With r2SCAN+rVV10, we obtain for the (111) surface plane of kyawthuite (BiSbO4) (C2/c, no. 15) a surface formation energy of 1.16 J m-2.
Calculations on the RuSn (211) surface (Pm-3m, no. 221) with DFT-r2SCAN yield a surface formation energy of 1.25 J m-2.
Calculations on the monoclinic Gd2MoO6 (221) surface with r2SCAN+rVV10 yield a surface formation energy of 1.09 J m-2.
Calculations on the (110) surface of CoSc8Al7F48 (R-3) with DFT-r2SCAN yield a surface formation energy of 0.78 J m-2.
Calculations on the (110) surface of Ti2BeB3 (Pmm2) with DFT-r2SCAN yield a surface formation energy of 3.31 J m-2.
Calculations on the MgGa2SnAs4 (110) surface (I-4, no. 82) with DFT-r2SCAN (remark: may be polar) yield a surface formation energy of 0.71 J m-2.
With DFT-r2SCAN, we obtain for the TiFeNi14 (001) surface (P4/mmm, no. 123) a surface formation energy of 2.50 J m-2.
With DFT-r2SCAN, we obtain for the clinopyroxene CaZnGe2O6 (11-1) surface (C2/c, no. 15) a surface formation energy of 0.99 J m-2.
Calculations on the Cu2Ga2TeS3 (11-1) surface (C2, no. 5) with DFT-r2SCAN yield a surface formation energy of 0.44 J m-2.
Calculations on the Y2CuS (101) surface (Cmcm, no. 63) with DFT-r2SCAN yield a surface formation energy of 0.98 J m-2.
Calculations on the A15 Nb3Os (210) surface (Pm-3n, no. 223) with DFT-r2SCAN yield a surface formation energy of 2.84 J m-2.
Calculations on the SmCu4Ag (311) surface (F-43m, no. 216) with DFT-r2SCAN yield a surface formation energy of 1.44 J m-2.
With r2SCAN+rVV10, we obtain for the Al2SeS2 (110) surface (I4_1md, no. 109) a surface formation energy of 0.66 J m-2.
Calculations on the (10-14) surface of Pb2SbI (R-3m) with DFT-r2SCAN yield a surface formation energy of 0.23 J m-2.
Calculations on the Co2VGe (111) surface (Fm-3m, no. 225) with DFT-r2SCAN yield a surface formation energy of 2.31 J m-2.
Calculations on the CaLaIn (11-23) surface (P6_3/mmc, no. 194) with DFT-r2SCAN yield a surface formation energy of 0.95 J m-2.